Computed values

Compound; Space group; Theory; Remark; Result; measured
fcc palladium; -; DFT-LDA; -; elastic modulus C44 81.59 GPa; C44 71.7 GPa (fcc, 298 K)
Ga3BP4; R3m; GFN1-xTB (tight binding); -; "elastic modulus C44 38.99 GPa; ν (Hill average) 0.292; Vickers hardness (empirical model) 6.049 GPa; aggregate compressional wave velocity V_P 6.174 km/s; speed of sound (shear waves, polycrystal) 3.347 km/s; θ_D^el 409.9 K"; -
Zr2SnPbO6; P4/mmm; SevenNet-0 (machine-learned potential); -; elastic modulus C44 46.95 GPa; -
Fe2K3Cl7; I4/mmm; PET-OMat-S (machine-learned potential); -; "elastic modulus C44 9.27 GPa; ν (Hill average) 0.294; aggregate compressional wave velocity V_P 3.752 km/s; speed of sound (shear waves, polycrystal) 2.027 km/s; θ_D^el 227.3 K"; -
ordered BaHf0.5Zr0.5O3; P4/mmm; PET-MAD-S 1.6 (machine-learned potential); -; elastic modulus C44 90.79 GPa; -
Ac2ZnGe; Fm-3m; r2SCAN meta-GGA; -; "elastic modulus C44 26.17 GPa; ν (Hill average) 0.304; aggregate compressional wave velocity V_P 3.093 km/s; speed of sound (shear waves, polycrystal) 1.641 km/s; θ_D^el 176.5 K"; -
Co3Cu; P4/mmm; EAM (force field); -; "elastic modulus C44 95.53 GPa; ν (Hill average) 0.329; aggregate compressional wave velocity V_P 5.214 km/s; speed of sound (shear waves, polycrystal) 2.633 km/s; θ_D^el 391.5 K"; -
Zr2NO; R-3m; SevenNet-0 (machine-learned potential); -; "elastic modulus C44 58.10 GPa; ν (Hill average) 0.390; aggregate compressional wave velocity V_P 6.094 km/s; speed of sound (shear waves, polycrystal) 2.592 km/s; θ_D^el 378.2 K"; -
NbZrBa2O6; P4/mmm; SevenNet-l3i5 (machine-learned potential); -; "elastic modulus C44 63.60 GPa; ν (Hill average) 0.283; aggregate compressional wave velocity V_P 6.384 km/s; speed of sound (shear waves, polycrystal) 3.512 km/s; θ_D^el 473.7 K"; -
SnTiPb2O6; P4/mmm; SevenNet-0 (machine-learned potential); -; elastic modulus C44 82.26 GPa; -
hafnium germanate (HfGeO4); P-421m; MACE-MPA-0+D3(BJ) (machine-learned potential); -; "elastic modulus C44 107.9 GPa; ν (Hill average) 0.281"; -
TaHfGe2; P4/mmm; MACE-MPA-0 (machine-learned potential); -; "elastic modulus C44 23.31 GPa; ν (Hill average) 0.332; aggregate compressional wave velocity V_P 4.207 km/s; speed of sound (shear waves, polycrystal) 2.111 km/s; θ_D^el 265.6 K"; -
BiCdBaF; P4/nmm; PET-MAD-S 1.6 (machine-learned potential); doubtful: the cell is unstable against strain in DFT; elastic modulus C44 20.22 GPa; -
GaIr2As; P-6m2; PET-OMAD-S (machine-learned potential); -; "elastic modulus C44 97.23 GPa; ν (Hill average) 0.386"; -
ZrHf2N2; R3m; SevenNet-0 (machine-learned potential); -; "elastic modulus C44 40.31 GPa; ν (Hill average) 0.362; aggregate compressional wave velocity V_P 4.721 km/s; speed of sound (shear waves, polycrystal) 2.194 km/s; θ_D^el 303.7 K"; -
PdCoSi4; I41/amd; MACE-MPA-0 (machine-learned potential); -; elastic modulus C44 26.87 GPa; -